AgCu2PSe4 in I-42m by r²SCAN → proportion of the positive part of the thermal expansion coefficient α at 300 K cancelled by phonons with Grüneisen parameter γ < 0, from the r2SCAN functional 18 %, r2SCAN full-QHA average linear CTE at 300 K 10.9 ppm/°C, maximum directional CTE α<sub>max</sub> (r2SCAN, 300 K) 16.9 ppm/°C, lowest linear thermal expansion coefficient in any direction at 300 K (r2SCAN) -3.4 ppm/°C, lowest axial thermal expansion coefficient α<sub>min</sub> at 300 K from r²SCAN -3.4 ppm/°C
Pd<sub>2</sub>As in Cmc2<sub>1</sub> by r²SCAN → proportion of the positive part of the thermal expansion coefficient α at 300 K cancelled by phonons with Grüneisen parameter γ < 0, from the r2SCAN functional 24 %, r2SCAN full-QHA average linear CTE at 300 K 7.1 ppm/°C
CeNi in Cmcm by r²SCAN → proportion of the positive part of the thermal expansion coefficient α at 300 K cancelled by phonons with Grüneisen parameter γ < 0, from the r2SCAN functional 27 %, r2SCAN full-QHA average linear CTE at 300 K 9.7 ppm/°C
FeCo<sub>2</sub>Sn<sub>3</sub> in Pmma by r²SCAN → proportion of the positive part of the thermal expansion coefficient α at 300 K cancelled by phonons with Grüneisen parameter γ < 0, from the r2SCAN functional 0.00 %, r2SCAN full-QHA average linear CTE at 300 K 17.2 ppm/°C
Ba<sub>3</sub>Hf<sub>2</sub>O<sub>7</sub> in I4/mmm by r²SCAN → proportion of the positive part of the thermal expansion coefficient α at 300 K cancelled by phonons with Grüneisen parameter γ < 0, from the r2SCAN functional 1 %, r2SCAN full-QHA average linear CTE at 300 K 8.5 ppm/°C, maximum directional CTE α<sub>max</sub> (r2SCAN, 300 K) 10.6 ppm/°C, lowest linear thermal expansion coefficient in any direction at 300 K (r2SCAN) 6.7 ppm/°C, lowest axial thermal expansion coefficient α<sub>min</sub> at 300 K from r²SCAN 6.7 ppm/°C
Sc3Te4 in I4/mmm by r²SCAN → proportion of the positive part of the thermal expansion coefficient α at 300 K cancelled by phonons with Grüneisen parameter γ < 0, from the r2SCAN functional 0.00 %, r2SCAN full-QHA average linear CTE at 300 K 14.4 ppm/°C
LaNi<sub>2</sub>P<sub>2</sub> in P4/nmm by r²SCAN → proportion of the positive part of the thermal expansion coefficient α at 300 K cancelled by phonons with Grüneisen parameter γ < 0, from the r2SCAN functional 0.00 %, r2SCAN full-QHA average linear CTE at 300 K 15.1 ppm/°C
Y<sub>3</sub>AlC in Pm-3m by r²SCAN → proportion of the positive part of the thermal expansion coefficient α at 300 K cancelled by phonons with Grüneisen parameter γ < 0, from the r2SCAN functional 0.00 %, r2SCAN full-QHA average linear CTE at 300 K 7.7 ppm/°C
Li2MgSi in P-43m by r²SCAN → proportion of the positive part of the thermal expansion coefficient α at 300 K cancelled by phonons with Grüneisen parameter γ < 0, from the r2SCAN functional 0.00 %, r2SCAN full-QHA average linear CTE at 300 K 28.9 ppm/°C
Pm<sub>3</sub>Er in P6<sub>3</sub>/mmc by r²SCAN → proportion of the positive part of the thermal expansion coefficient α at 300 K cancelled by phonons with Grüneisen parameter γ < 0, from the r2SCAN functional 26 %, r2SCAN full-QHA average linear CTE at 300 K 4.0 ppm/°C, Eα² at 300 K (Young's modulus E, mean linear CTE α from r2SCAN) 0.82 J/(m³ K²)
antiperovskite La<sub>3</sub>AlN in Pm-3m by r²SCAN → proportion of the positive part of the thermal expansion coefficient α at 300 K cancelled by phonons with Grüneisen parameter γ < 0, from the r2SCAN functional 3 %, r2SCAN full-QHA average linear CTE at 300 K 8.2 ppm/°C
MAX-phase chromium aluminum carbide by r²SCAN → proportion of the positive part of the thermal expansion coefficient α at 300 K cancelled by phonons with Grüneisen parameter γ < 0, from the r2SCAN functional 0.00 %, r2SCAN full-QHA average linear CTE at 300 K 9.7 ppm/°C; vs lab value: linear thermal expansion coefficient 13.3 10⁻⁶/K (211 MAX phase, polycrystal, dilatometry)